[DFT (r2SCAN)] monolayer NbOI₂ in the NbOI₂-type structure, at +4% strain along the halogen-bridged axis with the other axis held, relaxed from a polar start (remark: the same calculation in r2SCAN+rVV10 missed its lab check): metal polar displacement along the M–O chain axis = 0.131 Å